DFT results

r2SCAN meta-GGA predicts that N on P's site next to a vacancy of P in zinc-blende InP (F-43m) (charge +3, atom: In with 1 N at 2.16 Å, 2 P at 2.53 Å and 1 In at 3.40 Å, 2.2 Å from the defect) has a ground-state q_Bader(In) of 0.93 e and a Bader charge difference Δq of In (defective minus pristine crystal) of 0.11 e.